DFT results

We ran revPBE+D3(BJ) on Sn substituting for Ga (site 2 of 3) in InGa3Sb4 in R3m (1 in 12) (remark: doubtful: it includes the strain energy of another functional's geometry) and found that its substitutional energy is 0.60 eV.
We ran WC on a Hg dopant on a B site (HgB) (site 3 of 3) in Al2B3P5 in Cm, monoclinic (site fraction 1/9) (remark: doubtful: it includes the strain energy of another functional's geometry) and found that its substitutional energy is 1.76 eV.
When Si substituting for N in Zr3N4 in I41/amd (1 in 16) is calculated with PBE (remark: doubtful), the substitutional energy is 4.29 eV.
When a P dopant on a Se site (PSe) (site 1 of 2) in Ge2SSe3 in C2, monoclinic (in-plane biaxial strain of +2%, (100)-oriented ({001} in the tetragonal setting), 1 of 18 sites doped) is calculated with RPBE (remark: doubtful: it includes the strain energy of another functional's geometry), the substitutional energy is 1.41 eV.
When a Hg dopant on an In site (HgIn) in In4Sb3As in P-43m, cubic (site fraction 1/16) is calculated with PBE, the substitutional energy is 0.70 eV.
When Bi substituting for Ge in Ge3N4 in I-43d (1 in 12) is calculated with AM05 (remark: doubtful: it includes the strain energy of another functional's geometry), the substitutional energy is 3.92 eV.
When a P dopant on a Ge site (PGe) (site 7 of 11) in Ge11Si in P1, triclinic (site fraction 1/22) is calculated with PET-MAD-S 1.6 (machine-learned potential), the substitutional energy is 0.43 eV.
We ran PBEsol on a Si dopant on an Al site (SiAl) (site 1 of 3) in Al3GaO6 in Cm, monoclinic (site fraction 1/9) and found that its substitutional energy is 3.65 eV.
We ran PET-MAD-S 1.6 (machine-learned potential) on a Zn dopant on a Mg site (ZnMg) in MgIn3 in Pm-3m, cubic (site fraction 1/8) and found that its substitutional energy is 0.61 eV.
We ran r2SCAN+D3(BJ) on an As dopant on a Se site (AsSe) (site 1 of 4) in SnPtS2Se2 in P3m1, trigonal (site fraction 1/12) and found that its substitutional energy is 0.88 eV.
We ran MACE-MPA-0+D3(BJ) (machine-learned potential) on Te substituting for I in demicheleite-(I) (BiSI) in Pnma (1 in 8) and found that its substitutional energy is 1.50 eV.
When a Bi dopant on a Ti site (BiTi) (site 2 of 2) in HfTi3O8 in Immm, orthorhombic (site fraction 1/9) is calculated with PET-OMat-S (machine-learned potential), the substitutional energy is 6.87 eV.
We ran MACE-MPA-0 (machine-learned potential) on an O dopant on a N site (ON) (next to 3 Hf and 3 Zr) in Hf2Zr2CN3 in R3m, rhombohedral (site fraction 1/12) and found that its substitutional energy is -1.39 eV.
We ran PBE+D3(BJ) on an As dopant on a Se site (AsSe) (site 3 of 7) in Mo4SSe7 in P3m1, trigonal (site fraction 1/21) and found that its substitutional energy is 1.39 eV.
When a P dopant on a Te site (PTe) (site 1 of 2) in Cd6S3SeTe2 in P3m1, trigonal (site fraction 1/6) is calculated with PBE+D3 (remark: doubtful: it includes the strain energy of another functional's geometry), the substitutional energy is 1.04 eV.
We ran MACE-MPA-0 (machine-learned potential) on an I dopant on a Se site (ISe) in MnSe in C2/m, monoclinic (1-in-18 doping, with +2% equibiaxial strain parallel to (11-20)) and found that its substitutional energy is 1.09 eV.
We ran LDA on a B dopant on a F site (BF) in Ag2F in P-3m1, trigonal (site fraction 1/9) and found that its substitutional energy is 5.34 eV.
We ran rSCAN on an In dopant on a Ga site (InGa) (next to 4 Sb) in Ga2AlAsSb2 in P2_1, monoclinic (site fraction 1/8) (remark: doubtful: it includes the strain energy of another functional's geometry) and found that its substitutional energy is 0.22 eV.
We ran PBEsol on an Al dopant on a Sn site (AlSn) (next to 4 Sn) in Sn5Ge3Si2 in Cm, monoclinic (site fraction 1/15) and found that its substitutional energy is 0.07 eV.
We ran PBE on an As dopant on a Te site (AsTe) in MgTe in Cmc2_1, orthorhombic (1-in-16 doping, with +1.5% equibiaxial strain parallel to (10-10)) and found that its substitutional energy is 2.05 eV.
We ran PBEsol on a Br dopant on an I site (BrI) (3-fold site) in Cr5P4I4 in P3m1, trigonal (site fraction 1/8) and found that its substitutional energy is -0.55 eV.
We ran PBE on an Al dopant on a Si site (AlSi) (site 3 of 4) in SnSi7 in P-4m2, tetragonal (site fraction 1/28) and found that its substitutional energy is 0.62 eV.
When a Cl dopant on a S site (ClS) (next to 1 Hf and 2 Pt) in HfPtS2Te2 in Pm, monoclinic (site fraction 1/8) is calculated with rev-vdW-DF2, the substitutional energy is -0.45 eV.
We ran SevenNet-0+D3(BJ) (machine-learned potential) on an As dopant on a Te site (AsTe) (next to 3 Ga) in InGaSeTe in P3m1, trigonal (site fraction 1/8) and found that its substitutional energy is 0.56 eV.